Task: estimate the HSE result for L12-ordered NiPt3 (+2.25% [110]/[001] shear strain).
Answer: theoretical bandgap 0.00 eV

Q: What does HISS give for tetragonal Sn2YMg (P4/mmm) (+0.75% [001]/[110] shear strain)?
A: The theoretical bandgap is 0.00 eV.